First-principles data

RPBE//r²SCAN+rVV10 predicts that the etch step Cl2(g) → Cl (held as an anion, near the surface but with no covalent bond to it) + Cl (on a further Si and a further Si), with the surface's Si-Si parted (the first reaction of Cl2 near the Si-Si back bond of (*Si)SiCl3; once the site has reacted with 2 Cl2; Ge in place of one of the site's Si neighbours) on Si(100)-(2×1) surface with every surface dimer terminated by one Cl per atom (lateral cell area of 1.18 nm²) (remark: r2SCAN+rVV10 missed its lab check on barriers; a higher saddle may lie on the way; another bond may react more easily; includes the strain of a crowded layer) has an intrinsic activation energy (relative to the adsorbed reactant) of 1.56 eV, a relative energy of the transition state, with the separated reactants as zero of 1.70 eV, a backward reaction barrier of 0.25 eV and an effective activation energy E$_{a}$,eff (largest uphill climb from any state to a later one) of 1.70 eV. r²SCAN-D4//ωB97X-D3(BJ) predicts that the gas-phase dissociation BCl(OtBu) → BCl + OtBu (remark: not checked against measurements) has a bond dissociation energy at 0 K of 4.44 eV. HSE06 gives the Cl-vacancy pair ($\mathrm{Cl_{C}}$–$\mathrm{v_{Si}}$) in 4H-SiC (polytype: 4H, defect charge: +2, total spin: 3/2, Si site: hexagonal, C site: quasi-cubic, approx. defect point group: Cs) (remark: a state with opposed spins is lower; the ground state is unsure) a spin population summed over all C atoms of 2.78 electrons, a spin population summed over all Cl atoms of 0.06 electrons and a spin population summed over all Si atoms of 0.16 electrons. PBEsol (partly with r²SCAN force constants) + T-matrix and Boltzmann transport predicts that Mo on Al's site in zinc-blende AlP in F-43m (charge +1, 2 unpaired electrons, no free-carrier scattering, 1e20 defects/cm³) (remark: the same calculation in r2SCAN missed its lab check on dopants that give free carriers; leaves out scattering by the defect's spin or reorientation) has a lattice thermal conductivity κ$_{L}$ at room temperature in the mass-only approximation for defect scattering of 43.9 W/m-K.